Q: What does ωB97X-D3(BJ) give for gaseous Ru(CO)4(py)⁺ (doublet, cation of: tetracarbonyl(pyridine)ruthenium)?
A: The widest C–Ru–N angle is 168 deg.